ωB97X-D3(BJ) gives gaseous TeF5⁺ (singlet, cation of: tellurium pentafluoride) a minimum center–ligand bond length r(Te–F) of 1.797 Å, a longest Te(center)–F(ligand) distance of 1.807 Å, a smallest fluorine–tellurium–fluorine angle of 90 deg and a maximum F–Te–F valence angle of 180 deg.